DFT results

La8Te (P-62m, hexagonal), neutral La monovacancy (VLa) (12-fold site), 27-atom supercell by DFT (PBE) → density of states within about 0.4 eV of the Fermi level 1.304 states/eV per atom
strontium bromide (SrBr2) (Pnma, orthorhombic), (1 0 0) surface plane, film thickness 5.8 Å by DFT (PBE) → mean distance to the nearest neighbour 3.078 Å, distance between the film's outermost nuclei 3.120 Å, shortest distance between two atoms 3.078 Å
ZnO, (10-10) film, about 11 Å thick by HSE06@PBE → calculated band gap 2.49 eV
PtPd3Ni2Si3 (Amm2) by DFT (PBEsol) → lattice constant a 3.524 Å, lattice constant b 10.56 Å, lattice constant c 6.274 Å
Ga2Al2As3Sb (R3m, rhombohedral) by PET-OMat-S (machine-learned potential) → shear modulus (Hill average) 35.13 GPa, Young's modulus (Hill average) 87.32 GPa, elastic constant C11 106.4 GPa, elastic constant C12 32.25 GPa, elastic constant C13 27.82 GPa, elastic constant C33 121.3 GPa
YSi2TaO8 (I-4, tetragonal), neutral Si monovacancy (VSi) (site 1 of 2), 24-atom supercell, referenced to the pure elements by SevenNet-l3i5 (machine-learned potential) → formation energy 12.99 eV
antimony telluride (Sb2Te3) (R-3m, rhombohedral), two-dimensional (2D) nanosheet, 2 monolayers by DFT (r2SCAN) → electron affinity 4.19 eV
6R-tantalum disulfide by r2SCAN+rVV10 → density of states within about 0.4 eV of the Fermi level 0.510 states/eV per atom